Simulation summary

* V_O defect in the interface region of a-La₂O₃ on a-SiO₂, 4.6 Å from interface 2 in a-SiO₂, coordinated by 2 Si: HSE06 (remark: one site in one model; shallow levels aren't counted; the defect moves or rebonds away from this site) equilibrium charge state for EF = E_VBM of a-La₂O₃ 2 e, most stable charge state when EF lies at the CBM of a-La₂O₃ -2 e